Computed values

TmCuAs₂ (thulium copper arsenide) (space group P4/nmm) was studied in r2SCAN meta-GGA, where its Drude plasma frequency in the a direction equals 6.6 eV and its c-axis plasma frequency equals 1.3 eV.
Within HSE06 + SOC, holes in Cs2NaVO4 (space group P21/m) (remark: The holes are so heavy that they may hop rather than move in bands, which the calculation assumes) is found to have an absolute Seebeck coefficient S(T = 300 K) at doping level N = 1e+18 cm⁻³ of 807 μV/K, an absolute Seebeck coefficient S(T = 300 K) at doping level N = 1e+19 cm⁻³ of 609 μV/K, an absolute Seebeck coefficient S(T = 300 K) at doping level N = 1e+20 cm⁻³ of 411 μV/K and an absolute Seebeck coefficient S(T = 300 K) at doping level N = 1e+21 cm⁻³ of 219 μV/K.